DFT results

a-SiO_x with x = 1.75 (simulation cell: Si40O70), reaction Si-Si + NH3 → Si-NH2 + H-Si of one molecule with one Si-Si bond, at one 2.31 Å bond picked as typical, with the attacked Si bonded to 3 O and 1 Si, and the leaving Si to 3 O and 1 Si at angles of 104°, 112° and 113° to the bond
functional: transition-state theory on r2SCAN+rVV10
remark: not checked against measurements; the glass is a bond-switching model; other bonds change too; includes the molecule's move from another atom, where it may react more easily; no tunnelling or back reaction
log10 of the prefactor in s⁻¹ (including the zero-point term, 25 °C): 15.4
log10 of the rate constant in s⁻¹ (once the molecule is beside the bond, 400 °C): -7.5
log10 of the prefactor in s⁻¹ (including the zero-point term, 400 °C): 14.1
log10 of the rate constant in s⁻¹ (once the molecule is beside the bond, 900 °C): 1.3
log10 of the prefactor in s⁻¹ (including the zero-point term, 900 °C): 13.7

amorphous SiOCN with 11% H (modelled as Si40O40N18C10H14), reaction Si-N + HBr → Si-Br + H-N of one molecule with one Si-N bond, at one 1.75 Å bond picked for a low transition state and for a low product, with the attacked Si bonded to 2 O and 2 N, and the leaving N to 3 Si at angles of 125° and 126° to the bond
functional: transition-state theory on r2SCAN+rVV10
remark: not checked against measurements; the glass is a bond-switching model; the highest of 2 saddles; rough, as the saddle's unstable mode wasn't resolved; no tunnelling or back reaction
log10 of the prefactor in s⁻¹ (including the zero-point term, 25 °C): 10.0
log10 of the rate constant in s⁻¹ (once the molecule is beside the bond, 400 °C): 4.4
log10 of the rate per bond in s⁻¹ (in equilibrium with the gas at 1 bar, 400 °C): 1.4
log10 of the prefactor in s⁻¹ (including the zero-point term, 400 °C): 11.0
log10 of the rate constant in s⁻¹ (once the molecule is beside the bond, 900 °C): 7.5
log10 of the rate per bond in s⁻¹ (in equilibrium with the gas at 1 bar, 900 °C): 2.9